Relaxed structures from a DFT study of Ag on Ga's site in GaAs (F-43m)

They can include metastable forms and reference structures, such as a clean host or a free molecule. Learned potentials proposed many of the starting structures, and made any amorphous part.

A periodic cell (AgAs128Ga127, charge -1, net moment 1 μB), relaxed in DD-r2SCAN (8.6% exact exchange):
256
Lattice="-11.3151 11.3151 11.3151 11.3151 -11.3151 11.3151 11.3151 11.3151 -11.3151" pbc="T T T"
As 12.724 9.903 -9.896
Ga 11.314 8.485 -8.487
Ga 8.487 11.319 -8.489
As 9.905 9.903 -7.076
Ga 5.652 5.661 -5.654
Ga 8.494 8.486 -5.666
Ga 14.14 8.484 -5.661
Ga 5.66 11.316 -5.661
As 7.086 9.902 -4.258
As 7.066 4.25 -4.239
As 4.241 7.073 -4.24
As 9.902 7.071 -4.244
As 15.553 7.071 -4.248
Ga 5.651 2.834 -2.824
Ga 11.309 2.848 -2.81
Ga 2.817 5.669 -2.817
Ga 8.484 5.661 -2.825
Ga 14.139 5.654 -2.833
Ga 5.675 8.492 -2.848
Ga 11.315 8.485 -2.828
Ga 2.835 11.322 -2.831
Ga 8.49 11.317 -2.832
Ga 5.661 14.149 -2.834
Ga 2.831 16.976 -2.833
As 7.065 1.42 -1.406
As 12.726 1.416 -1.415
As 4.238 4.247 -1.411
As 15.551 4.239 -1.419
As 9.898 4.258 -1.399
As 1.412 7.074 -1.396
As 7.071 7.075 -1.416
As 12.731 7.072 -1.413
As 4.276 9.907 -1.448
As 9.901 9.9 -1.414
As 7.079 12.735 -1.42
As 4.247 15.565 -1.419
As 1.413 18.385 -1.413
Ga -0.003 0.004 0.001
Ga 5.653 0.002 0.005
Ga 2.821 2.834 0.003
Ga 8.483 2.832 0.005
Ga 14.139 2.825 -0.001
Ga 19.792 2.826 -0.009
Ga 5.651 5.664 0.004
Ga 11.315 5.666 0.009
Ga 16.97 5.65 -0.006
Ga 2.843 8.533 -0.02
Ga 8.482 8.489 0.001
Ga 0.049 11.295 0.02
Ga 5.659 11.324 -0.009
Ga 11.315 11.313 0.002
Ga 2.835 14.146 -0.006
Ga 0.001 16.967 0.001
Ga 2.82 19.801 0.009
As 7.071 -1.415 1.415
As 18.386 -1.415 1.415
As 4.24 1.416 1.416
As 9.9 1.414 1.415
As 15.543 1.399 1.413
As 1.403 4.248 1.402
As 7.069 4.246 1.416
As 12.73 4.244 1.416
As 18.352 4.21 1.408
As 4.237 7.083 1.402
As 9.898 7.076 1.419
As 1.494 9.919 1.396
As 7.066 9.903 1.413
As -1.403 12.701 1.426
As 4.276 12.763 1.408
As 1.413 15.552 1.414
As -1.415 18.383 1.415
As 4.241 18.386 1.416
Ga 5.657 -2.83 2.83
Ga 11.314 -2.828 2.83
Ga 16.972 -2.83 2.83
Ga 2.828 0.002 2.832
Ga 8.488 -0.002 2.829
Ga 14.135 -0.009 2.829
Ga -0.002 2.84 2.828
Ga 5.66 2.826 2.829
Ga 11.315 2.828 2.83
Ga 16.953 2.81 2.824
Ga 2.823 5.662 2.813
Ga 8.483 5.657 2.832
Ga 14.149 5.659 2.827
Ag -0.014 8.5 2.815
Ga 5.645 8.487 2.828
Ga 11.316 8.487 2.828
Ga 2.843 11.336 2.782
Ga 8.482 11.314 2.826
Ga 0.002 14.128 2.832
Ga 5.675 14.163 2.824
Ga -2.829 16.967 2.831
Ga 2.827 16.967 2.827
Ga -2.809 11.295 2.879
As 7.072 -4.243 4.245
As 12.727 -4.241 4.247
As 4.244 -1.415 4.245
As 9.9 -1.415 4.247
As 15.556 -1.416 4.244
As 1.412 1.417 4.242
As 7.074 1.412 4.246
As 12.728 1.413 4.245
As 18.385 1.414 4.241
As -1.428 4.248 4.233
As 4.245 4.24 4.24
As 9.9 4.242 4.245
As 15.56 4.245 4.242
As -4.226 7.074 4.242
As 7.068 7.073 4.242
As 12.732 7.074 4.241
As 4.237 9.914 4.232
As 9.898 9.896 4.239
As 1.412 12.712 4.242
As 7.071 12.731 4.241
As -1.415 15.552 4.243
As 4.241 15.556 4.242
As -4.243 18.385 4.243
As 1.412 18.384 4.241
As 1.457 7.027 4.288
As -1.433 9.919 4.324
Ga -5.646 5.669 5.646
Ga 11.315 11.306 5.649
Ga 2.817 14.132 5.646
Ga 11.312 -5.656 5.663
Ga 8.486 -2.831 5.664
Ga 14.142 -2.827 5.663
Ga 0.003 0.002 5.658
Ga 5.661 -0.003 5.663
Ga 11.316 -0.001 5.664
Ga -2.826 2.834 5.651
Ga 2.827 2.832 5.656
Ga 8.488 2.825 5.663
Ga 14.146 2.833 5.654
Ga -0.016 5.662 5.653
Ga 5.653 5.659 5.656
Ga 11.316 5.661 5.654
Ga -2.85 8.533 5.673
Ga 2.823 8.502 5.652
Ga 8.483 8.483 5.658
Ga -5.661 11.321 5.665
Ga -0.048 11.336 5.673
Ga 5.651 11.312 5.651
Ga -2.836 14.146 5.665
Ga 8.484 14.14 5.654
Ga -0.003 16.967 5.656
Ga 5.652 16.969 5.654
As 12.728 -7.07 7.075
As 9.9 -4.243 7.078
As 1.416 -1.414 7.073
As 7.075 -1.415 7.08
As 12.728 -1.414 7.078
As -1.413 1.416 7.069
As 4.244 1.415 7.074
As 9.9 1.41 7.08
As 15.562 1.419 7.065
As -4.241 4.247 7.068
As 1.41 4.24 7.075
As 7.07 4.242 7.074
As 12.73 4.248 7.067
As -7.07 7.073 7.07
As -1.428 7.083 7.067
As 4.245 7.075 7.074
As 9.9 7.07 7.073
As -4.278 9.907 7.105
As 1.403 9.914 7.067
As 7.069 9.899 7.069
As 4.238 12.727 7.068
As 9.898 12.714 7.057
As -1.421 12.764 7.105
As 1.413 15.556 7.07
As 7.066 15.554 7.065
Ga 8.479 -5.665 8.484
Ga 5.654 -2.835 8.483
Ga 11.317 -2.832 8.502
Ga 2.833 -0.003 8.491
Ga 8.501 -0.016 8.507
Ga -0.001 2.826 8.489
Ga 5.663 2.823 8.492
Ga 11.321 2.832 8.483
Ga -2.826 5.664 8.481
Ga 2.827 5.659 8.483
Ga 8.488 5.652 8.49
Ga -5.677 8.492 8.505
Ga -0.002 8.487 8.475
Ga 5.659 8.486 8.489
Ga 11.315 8.485 8.487
Ga -8.491 11.316 8.49
Ga -2.838 11.324 8.489
Ga 2.821 11.312 8.481
Ga 8.483 11.31 8.483
Ga 5.651 14.139 8.481
As 12.726 -9.901 9.899
As 9.894 -7.105 9.867
As 7.063 -4.248 9.892
As 4.251 -1.415 9.905
As 9.912 -1.426 9.929
As 1.416 1.412 9.903
As 7.078 1.407 9.908
As 12.733 1.424 9.892
As -1.413 4.246 9.899
As 4.244 4.242 9.9
As 9.9 4.235 9.905
As -4.245 7.075 9.901
As 1.412 7.073 9.898
As 7.074 7.069 9.903
As -7.087 9.903 9.916
As -1.417 9.903 9.896
As 4.239 9.899 9.899
As 9.9 9.9 9.901
As 7.065 12.721 9.895
Ga 11.268 -5.673 11.295
Ga 8.506 -2.878 11.336
Ga 2.834 -2.831 11.316
Ga 5.678 -0.016 11.331
Ga -2.825 2.832 11.313
Ga 2.833 2.825 11.318
Ga 8.501 2.808 11.331
Ga -5.655 5.661 11.314
Ga 0.003 5.657 11.313
Ga 5.661 5.652 11.318
Ga -2.828 8.489 11.311
Ga 2.828 8.483 11.313
Ga 8.488 8.486 11.317
Ga -0.003 11.314 11.311
Ga 5.653 11.31 11.313
As 9.898 -9.896 12.728
As 9.882 -4.324 12.711
As 4.249 -4.243 12.729
As 1.418 -1.415 12.73
As 7.1 -1.426 12.741
As -1.415 1.414 12.73
As 4.251 1.41 12.73
As 1.416 4.242 12.73
As 7.075 4.235 12.73
As -4.229 4.258 12.728
As -1.41 7.076 12.727
As 4.244 7.07 12.73
As 1.409 9.896 12.727
Ga 8.465 -5.673 14.097
Ga 5.673 -2.832 14.147
Ga 2.834 -0.001 14.146
Ga 0 2.828 14.145
Ga -2.821 5.666 14.145
Ga 2.825 5.661 14.146
Ga 5.654 2.832 14.15
As 4.249 -1.414 15.558
As 1.416 1.413 15.558
As 7.062 1.423 15.563
As -1.413 4.244 15.559
As 4.238 4.248 15.559
Ga 2.834 -2.827 16.971
Ga 2.824 2.833 16.976
As 1.415 -1.416 18.386
As 4.236 1.419 18.391
Ga -0.006 2.81 19.782

A periodic cell (AgAs128Ga127, charge -2), relaxed in DD-r2SCAN (8.6% exact exchange):
256
Lattice="-11.3151 11.3151 11.3151 11.3151 -11.3151 11.3151 11.3151 11.3151 -11.3151" pbc="T T T"
Ga 11.37 8.489 -8.489
Ga 8.489 11.37 -8.489
As 7.079 7.08 -7.079
As 9.905 9.906 -7.096
As 12.732 7.046 -7.046
As 7.046 12.733 -7.046
Ga 5.666 5.667 -5.666
Ga 8.502 8.503 -5.676
Ga 11.324 5.644 -5.643
Ga 5.643 11.325 -5.643
As 7.079 4.249 -4.249
As 12.732 4.23 -4.229
As 4.249 7.079 -4.249
As 9.903 7.075 -4.249
As 7.074 9.903 -4.249
As 4.229 12.732 -4.229
Ga 5.656 2.838 -2.837
Ga 11.316 2.821 -2.82
Ga 16.991 2.812 -2.812
Ga 2.837 5.657 -2.837
Ga 8.491 5.664 -2.834
Ga 14.149 5.651 -2.822
Ga 5.664 8.492 -2.834
Ga 11.319 8.488 -2.836
Ga 2.82 11.317 -2.82
Ga 8.487 11.319 -2.836
Ga 5.65 14.15 -2.822
Ga 2.812 16.992 -2.812
As 1.447 1.448 -1.447
As 7.062 1.415 -1.414
As 12.733 1.41 -1.409
As 18.411 1.409 -1.409
As 9.899 4.243 -1.414
As 15.564 4.24 -1.411
As 4.268 4.269 -1.417
As 1.414 7.063 -1.414
As 7.085 7.086 -1.417
As 12.729 7.072 -1.415
As 4.242 9.9 -1.414
As 9.904 9.905 -1.418
As 1.409 12.734 -1.409
As 7.072 12.73 -1.415
As 4.239 15.564 -1.411
As 1.409 18.412 -1.409
Ga 2.825 2.826 -0.055
Ag -0.001 0 0.001
Ga 5.633 0 0.001
Ga 11.314 0 0.001
Ga 16.995 0 0.001
Ga 8.478 2.827 -0.004
Ga 14.151 2.827 0.005
Ga -0.001 5.634 0.001
Ga 5.671 5.671 -0.009
Ga 11.314 5.658 0.001
Ga 2.827 8.479 -0.004
Ga 8.494 8.495 -0.001
Ga -0.001 11.315 0.001
Ga 5.657 11.315 0.001
Ga 2.827 14.152 0.005
Ga -0.001 16.996 0.001
As 1.448 -1.448 1.449
As 7.062 -1.415 1.415
As 12.733 -1.41 1.411
As 18.411 -1.409 1.41
As -1.449 1.449 1.449
As 4.218 1.409 1.41
As 9.895 1.41 1.411
As 15.566 1.415 1.415
As 1.409 4.218 1.41
As 7.065 4.24 1.412
As 12.73 4.243 1.415
As -1.415 7.063 1.415
As 4.239 7.066 1.412
As 9.9 7.072 1.416
As 1.409 9.896 1.411
As 7.072 9.901 1.416
As -1.411 12.734 1.411
As 4.242 12.731 1.415
As 1.414 15.567 1.415
As -1.41 18.412 1.41
Ga 5.656 -2.838 2.838
Ga 11.316 -2.821 2.821
Ga 16.991 -2.812 2.813
Ga 2.825 -0.055 2.826
Ga 8.478 -0.004 2.828
Ga 14.151 0.004 2.828
Ga -0.056 2.826 2.826
Ga 5.637 2.812 2.813
Ga 11.313 2.821 2.821
Ga 16.972 2.838 2.838
Ga 2.812 5.638 2.813
Ga -2.838 5.657 2.838
Ga 8.48 5.651 2.823
Ga 14.137 5.664 2.835
Ga -0.005 8.479 2.828
Ga 5.65 8.48 2.823
Ga 11.31 8.488 2.837
Ga -2.821 11.317 2.821
Ga 2.82 11.314 2.821
Ga 8.487 11.311 2.837
Ga 5.664 14.138 2.835
Ga 0.003 14.152 2.828
Ga -2.813 16.992 2.813
Ga 2.837 16.973 2.838
As 7.079 -4.249 4.25
As 12.732 -4.23 4.23
As 9.899 -1.414 4.243
As 15.564 -1.412 4.241
As 1.409 1.409 4.219
As 7.065 1.412 4.24
As 12.73 1.415 4.243
As 4.235 4.235 4.236
As 9.897 4.23 4.23
As 15.55 4.249 4.25
As -4.25 7.079 4.25
As 1.411 7.066 4.241
As 7.065 7.066 4.236
As 12.726 7.075 4.25
As -1.415 9.9 4.243
As 4.229 9.898 4.23
As -4.23 12.732 4.23
As 1.414 12.731 4.243
As 7.074 12.727 4.25
As -1.412 15.564 4.241
As 4.249 15.551 4.25
As 4.268 -1.417 4.269
As -1.418 4.269 4.269
As 9.9 9.9 4.253
Ga 11.324 -5.644 5.644
Ga -0.001 0 5.635
Ga 2.812 2.812 5.639
Ga 5.647 5.648 5.649
Ga 11.304 5.644 5.644
Ga -5.645 11.325 5.644
Ga 5.643 11.305 5.644
Ga 5.666 -5.667 5.667
Ga 2.837 -2.838 5.658
Ga 8.491 -2.835 5.665
Ga 14.149 -2.823 5.651
Ga 5.671 -0.01 5.672
Ga 11.314 0 5.658
Ga -2.838 2.838 5.657
Ga 8.48 2.823 5.651
Ga 14.137 2.835 5.665
Ga -5.668 5.667 5.667
Ga -0.011 5.671 5.672
Ga -2.835 8.492 5.665
Ga 2.822 8.48 5.651
Ga 8.477 8.478 5.659
Ga -0.001 11.315 5.658
Ga -2.824 14.15 5.651
Ga 2.834 14.138 5.665
As 12.732 -7.046 7.047
As 9.897 7.046 7.047
As 7.046 9.898 7.047
As -7.047 12.733 7.047
As 7.079 -7.08 7.08
As 4.249 -4.249 7.08
As 9.903 -4.249 7.076
As 1.414 -1.415 7.064
As 7.085 -1.417 7.086
As 12.729 -1.415 7.073
As -1.415 1.415 7.064
As 4.239 1.412 7.066
As 9.9 1.416 7.073
As -4.25 4.249 7.08
As 1.411 4.24 7.066
As 7.065 4.236 7.066
As 12.726 4.249 7.076
As -7.08 7.08 7.08
As -1.418 7.086 7.086
As 4.235 7.066 7.066
As -4.25 9.903 7.076
As 1.415 9.901 7.073
As -1.416 12.73 7.073
As 4.249 12.727 7.076
Ga 11.37 -8.489 8.49
Ga 8.502 -5.677 8.503
Ga 5.664 -2.835 8.493
Ga 11.319 -2.836 8.488
Ga 2.827 -0.004 8.479
Ga 8.494 -0.001 8.495
Ga -0.005 2.827 8.479
Ga 5.65 2.823 8.481
Ga 11.31 2.837 8.488
Ga -2.835 5.664 8.493
Ga 2.822 5.651 8.481
Ga 8.477 5.658 8.478
Ga -5.678 8.503 8.503
Ga -0.002 8.495 8.495
Ga 5.657 8.477 8.478
Ga 11.259 8.49 8.49
Ga -2.837 11.319 8.488
Ga 2.836 11.311 8.488
Ga 8.489 11.26 8.49
Ga -8.49 11.371 8.49
As 9.905 -7.097 9.906
As 7.074 -4.249 9.904
As 4.242 -1.414 9.9
As 9.904 -1.419 9.906
As 1.409 1.41 9.897
As 7.072 1.416 9.901
As -1.415 4.243 9.9
As 4.229 4.23 9.898
As 9.9 4.252 9.901
As 7.046 7.046 9.898
As -4.25 7.075 9.904
As 1.415 7.072 9.901
As -7.097 9.906 9.906
As -1.42 9.905 9.906
As 4.251 9.9 9.901
As 9.866 9.867 9.868
Ga 5.643 -5.644 11.326
Ga 2.82 -2.821 11.317
Ga 8.487 -2.836 11.32
Ga -0.001 0 11.316
Ga 5.657 0 11.316
Ga -2.821 2.821 11.317
Ga 2.82 2.821 11.314
Ga 8.487 2.837 11.311
Ga -5.645 5.644 11.326
Ga 5.643 5.644 11.306
Ga -0.001 5.658 11.316
Ga -2.837 8.488 11.32
Ga 2.836 8.488 11.311
Ga 8.489 8.489 11.26
Ga 8.489 -8.489 11.371
Ga -8.49 8.489 11.371
As 7.046 -7.046 12.733
As 4.229 -4.229 12.733
As 1.409 -1.41 12.735
As 7.072 -1.415 12.73
As -1.411 1.41 12.735
As 4.242 1.415 12.731
As -4.23 4.23 12.733
As 1.414 4.243 12.731
As 7.074 4.249 12.727
As -7.047 7.046 12.733
As -1.416 7.072 12.73
As 4.249 7.075 12.727
Ga 5.664 2.835 14.139
Ga 2.834 5.664 14.139
Ga 5.65 -2.823 14.15
Ga 2.827 0.004 14.152
Ga 0.003 2.827 14.152
Ga -2.824 5.651 14.15
As 4.239 -1.412 15.565
As 1.414 1.415 15.568
As -1.412 4.24 15.565
As 4.249 4.249 15.551
Ga 2.812 -2.812 16.993
Ga -0.001 0 16.997
Ga -2.813 2.812 16.993
Ga 2.837 2.838 16.974
As 1.409 -1.409 18.412
As -1.41 1.409 18.412

A periodic cell (AgAs128Ga127, net moment 2 μB), relaxed in r2SCAN:
256
Lattice="-11.3357 11.3357 11.3357 11.3357 -11.3357 11.3357 11.3357 11.3357 -11.3357" pbc="T T T"
Ga 11.35 8.527 -8.527
As 12.755 7.09 -7.089
As 9.916 9.928 -7.102
Ga 5.669 5.67 -5.67
Ga 11.335 5.673 -5.673
Ga 8.504 8.509 -5.679
Ga 8.498 14.168 -5.671
As 7.095 4.257 -4.257
As 12.751 4.254 -4.254
As 4.252 7.086 -4.252
As 9.92 7.092 -4.258
As 7.083 9.92 -4.254
As 9.918 12.75 -4.257
As 18.419 4.246 -4.246
As 4.238 12.756 -4.24
Ga 5.681 2.839 -2.839
Ga 11.334 2.836 -2.836
Ga 16.992 2.833 -2.834
Ga 2.837 5.665 -2.833
Ga 8.507 5.674 -2.838
Ga 14.164 5.671 -2.835
Ga 5.669 8.503 -2.835
Ga 11.336 8.506 -2.839
Ga 2.827 11.335 -2.826
Ga 8.5 11.337 -2.838
Ga 5.665 14.171 -2.832
Ga 2.829 17.016 -2.825
As 1.502 1.441 -1.434
As 7.092 1.418 -1.418
As 12.75 1.418 -1.418
As 4.284 4.274 -1.422
As 9.921 4.255 -1.419
As 15.578 4.254 -1.418
As 1.417 7.078 -1.415
As 7.097 7.096 -1.42
As 12.75 7.089 -1.418
As 4.25 9.918 -1.416
As 9.92 9.923 -1.42
As 1.414 12.756 -1.413
As 7.084 12.752 -1.418
As 4.251 15.591 -1.416
As 1.417 18.44 -1.408
Ga 5.676 0 0.001
Ga 11.335 0 0
Ga 16.995 0 0
Ga 2.871 2.845 -0.017
Ga 8.506 2.837 -0.001
Ga 14.164 2.837 0.002
Ga 19.804 2.841 0.014
Ga 0 5.654 0
Ga 5.688 5.683 0.001
Ga 11.335 5.673 0
Ga 16.985 5.68 -0.001
Ga 2.834 8.497 -0.001
Ga 8.508 8.51 0.001
Ga -0.001 11.336 0
Ga 5.667 11.336 0
Ga 2.834 14.174 0.002
Ga -0.001 17.017 0
As 1.501 -1.434 1.442
As 7.092 -1.419 1.419
As 12.75 -1.418 1.418
As 18.405 -1.42 1.418
As 4.266 1.42 1.42
As 9.92 1.418 1.418
As 15.578 1.418 1.419
As 21.172 1.438 1.44
As 1.42 4.233 1.408
As 7.093 4.255 1.418
As 12.749 4.255 1.419
As 18.389 4.27 1.422
As 4.251 7.081 1.416
As 9.921 7.09 1.419
As 1.414 9.915 1.413
As 7.084 9.919 1.418
As 9.92 12.748 1.421
As 4.25 12.754 1.417
As 1.417 15.594 1.415
Ga 5.68 -2.839 2.839
Ga 11.334 -2.836 2.836
Ga 16.992 -2.834 2.834
Ga 2.871 -0.016 2.846
Ga 8.506 -0.001 2.837
Ga 14.164 0.001 2.837
Ga 19.803 0.014 2.842
Ga -0.014 2.809 2.81
Ga 5.679 2.834 2.835
Ga 11.336 2.836 2.836
Ga 16.99 2.838 2.839
Ga 2.83 5.657 2.827
Ga 8.506 5.671 2.836
Ga 14.163 5.674 2.838
Ga -0.002 8.497 2.83
Ga 5.665 8.501 2.832
Ga 11.334 8.506 2.839
Ga -2.828 11.335 2.826
Ga 2.826 11.337 2.826
Ga 8.5 11.334 2.838
Ga 0.001 14.175 2.83
Ga 5.669 14.168 2.835
Ga 2.837 17.007 2.833
As 18.419 -4.246 4.247
As 1.42 1.408 4.234
As -1.42 4.246 4.247
As 4.251 4.247 4.247
As 1.414 7.078 4.244
As 7.082 7.083 4.249
As -1.415 9.917 4.246
As 4.237 9.916 4.239
As -4.24 12.756 4.24
As 1.414 12.754 4.246
As -1.416 15.594 4.244
As 7.094 -4.257 4.257
As 12.751 -4.254 4.255
As 4.284 -1.422 4.274
As 9.921 -1.419 4.256
As 15.578 -1.418 4.255
As 7.093 1.418 4.255
As 12.749 1.419 4.256
As 18.389 1.422 4.271
As 9.919 4.254 4.254
As 15.576 4.257 4.257
As -4.253 7.085 4.252
As 12.75 7.092 4.259
As 9.917 9.921 4.258
As 7.083 12.752 4.255
As 4.252 15.586 4.252
Ga 5.669 -5.67 5.67
Ga 11.335 -5.673 5.673
Ga 2.837 -2.833 5.665
Ga 8.507 -2.838 5.675
Ga 14.164 -2.836 5.671
Ga 0 0 5.655
Ga 5.688 0.001 5.683
Ga 11.335 0 5.673
Ga 16.984 -0.001 5.681
Ga 2.831 2.826 5.658
Ga 8.506 2.835 5.671
Ga 14.163 2.838 5.675
Ga -5.671 5.67 5.67
Ga 0 5.663 5.663
Ga 5.665 5.665 5.666
Ga 11.335 5.673 5.673
Ga -2.83 8.5 5.665
Ga 2.827 8.498 5.661
Ga 8.496 8.502 5.67
Ga -5.649 11.335 5.655
Ga -0.001 11.336 5.663
Ga 5.647 11.336 5.653
Ga -2.828 14.174 5.661
Ga 2.829 14.171 5.665
Ga 8.505 14.161 5.68
As 12.755 -7.09 7.09
As 4.252 -4.252 7.086
As 9.92 -4.258 7.092
As 1.417 -1.415 7.079
As 7.097 -1.42 7.097
As 12.75 -1.419 7.09
As 4.251 1.416 7.082
As 9.921 1.419 7.09
As 1.414 4.244 7.078
As 7.082 4.249 7.084
As -4.253 4.252 7.086
As 12.75 4.259 7.092
As -7.085 7.089 7.09
As -1.416 7.081 7.082
As 4.239 7.078 7.078
As 9.914 7.089 7.089
As -4.243 9.918 7.081
As 1.413 9.917 7.081
As 7.05 9.913 7.061
As 9.915 12.742 7.104
As -7.054 12.758 7.064
As -1.415 12.755 7.081
As 4.242 12.753 7.081
Ga 11.351 -8.528 8.527
Ga 8.504 -5.679 8.51
Ga 5.669 -2.835 8.504
Ga 11.336 -2.839 8.507
Ga 2.834 -0.002 8.498
Ga 8.508 0.001 8.51
Ga -0.002 2.829 8.497
Ga 5.665 2.832 8.501
Ga 11.334 2.839 8.507
Ga -2.83 5.664 8.5
Ga 2.827 5.661 8.498
Ga 8.496 5.67 8.503
Ga -5.658 8.502 8.502
Ga 0.001 8.499 8.5
Ga 5.653 8.496 8.496
Ga 11.315 8.527 8.527
Ga -2.83 11.337 8.499
Ga 2.829 11.334 8.499
Ga 8.464 11.315 8.491
Ga -8.469 11.353 8.494
As 9.916 -7.103 9.928
As 7.084 -4.255 9.92
As 4.25 -1.416 9.918
As 9.921 -1.421 9.923
As 1.414 1.412 9.916
As 7.084 1.418 9.92
As -1.415 4.246 9.917
As 4.237 4.239 9.916
As 9.917 4.258 9.921
As -4.243 7.081 9.918
As 1.413 7.08 9.917
As 7.05 7.061 9.913
As -7.071 9.917 9.917
As -1.416 9.917 9.918
As 4.243 9.917 9.917
As 9.831 9.898 9.899
As 7.069 12.753 9.916
Ga 2.827 -2.827 11.335
Ga 8.5 -2.838 11.337
Ga -0.001 0 11.336
Ga 5.667 0 11.336
Ga -2.828 2.826 11.335
Ga 2.826 2.826 11.337
Ga 8.5 2.839 11.334
Ga -5.65 5.655 11.335
Ga -0.001 5.663 11.336
Ga 5.647 5.653 11.336
Ga -2.83 8.499 11.337
Ga 2.829 8.499 11.335
Ga 8.464 8.49 11.315
Ag 11.335 11.333 11.332
Ga -8.47 8.495 11.352
As 9.92 1.421 12.749
As 9.915 7.104 12.743
As 9.918 -4.258 12.751
As 4.239 -4.241 12.756
As 1.414 -1.413 12.756
As 7.084 -1.418 12.752
As 4.25 1.416 12.754
As -4.24 4.241 12.756
As 1.414 4.246 12.755
As 7.083 4.255 12.752
As -7.055 7.065 12.758
As -1.415 7.08 12.755
As 4.242 7.081 12.754
Ga 8.498 -5.671 14.168
Ga 5.665 -2.833 14.171
Ga 2.834 0.001 14.174
Ga 0.001 2.829 14.175
Ga 5.669 2.835 14.168
Ga -2.829 5.661 14.174
Ga 2.829 5.665 14.171
Ga 8.505 5.68 14.161
As 4.251 -1.416 15.591
As 1.417 1.414 15.593
As -1.416 4.243 15.594
As 4.252 4.252 15.586
Ga 2.829 -2.826 17.016
Ga -0.001 0 17.017
Ga 2.837 2.833 17.006
As 1.418 -1.407 18.44
